Calculated properties

Ba$_{3}$CoSn$_{2}$O$_{9}$ (P$\bar{3}$m1, no. 164) by r2SCAN+U shifted to the HSE06 gap → calculated onset above band gap 0.15 eV, onset of direct absorption at 10 per μm 1.85 eV, direct absorption at 589 nm 25 per μm, efficiency of an ideal solar cell 0.5 μm thick by direct absorption 26.1 %
2H-LiNbS2 (P63/mmc) by r2SCAN shifted to the HSE06 gap → calculated onset above band gap 0.81 eV, onset of direct absorption at 10 per μm 1.97 eV, efficiency of an ideal solar cell 0.5 μm thick by direct absorption 11.9 %
Ca$_{2}$RhNbO$_{6}$ (P2$_{1}$/c, no. 14) by r2SCAN shifted to the HSE06 gap → calculated onset above band gap 0.18 eV, onset of direct absorption at 10 per μm 3.65 eV, direct absorption at 589 nm 0.00 per μm, efficiency of an ideal solar cell 0.5 μm thick by direct absorption 6.0 %
AgScS$_{2}$ (C2/m, no. 12) by r2SCAN shifted to the HSE06 gap → calculated onset above band gap 0.85 eV, onset of direct absorption at 10 per μm 3.05 eV, direct absorption at 589 nm 0.00 per μm, efficiency of an ideal solar cell 0.5 μm thick by direct absorption 5.0 %
AuN2Te (P-1, No. 2) by r2SCAN shifted to the HSE06 gap with spin–orbit coupling → calculated onset above band gap 0.70 eV, onset of direct absorption at 10 per μm 1.84 eV, efficiency of an ideal solar cell 0.5 μm thick by direct absorption 14.1 %
Sr$_{2}$ZnSb$_{2}$ (Cmc2$_{1}$, no. 36) by r2SCAN+rVV10 shifted to the HSE06 gap → calculated onset above band gap 0.28 eV, onset of direct absorption at 10 per μm 2.23 eV, direct absorption at 589 nm 7.1 per μm, efficiency of an ideal solar cell 0.5 μm thick by direct absorption 23.5 %
Ba$_{8}$Sb$_{4}$H$_{2}$O (I4/mmm, no. 139) by r2SCAN+rVV10 shifted to the HSE06 gap → calculated onset above band gap 0.03 eV, onset of direct absorption at 10 per μm 2.11 eV, direct absorption at 589 nm 10 per μm, efficiency of an ideal solar cell 0.5 μm thick by direct absorption 31.2 %
Cs3Y2USe6 (C2/m) by r2SCAN+rVV10 shifted to the HSE06 gap → calculated onset above band gap 0.03 eV, onset of direct absorption at 10 per μm 3.90 eV, direct absorption at 589 nm 3.4 per μm, efficiency of an ideal solar cell 0.5 μm thick by direct absorption 30.6 %